low-density amorphous InGaZnO4 (4.75 g/cm³), Ga atom (bonded to 4 O; 3.33 Å from the defect) at an O vacancy (charge 0; the missing O was bonded to 2 In, 1 Ga and 1 Zn; nearest metals Zn at 1.8 Å, Ga at 1.9 Å, In at 2.6 Å, In at 2.6 Å and Ga at 3.3 Å)
functional: r2SCAN
remark: such values missed their lab check; a learned potential made the glass
quadrupole coupling C_Q of ⁷¹Ga: -20.7 MHz
field-gradient asymmetry η: 0.22

amorphous In-Ga-Zn oxide (In:Ga:Zn = 1:3:2), Ga atom (with a share of the trapped electrons; neighbours O at 1.86, 1.97, 1.99 and 1.99 Å; nearest metal In at 2.78 Å; 1.85 Å from the defect) at an O vacancy (charge 0; the missing O was bonded to 2 In and 1 Ga; nearest metals In at 1.6 Å, Ga at 1.9 Å, In at 2.0 Å, Ga at 3.2 Å and Ga at 3.2 Å)
functional: r2SCAN
remark: a learned potential made the glass
gain of s electrons in the atom's sphere (relative to the same atom without the defect): 0.05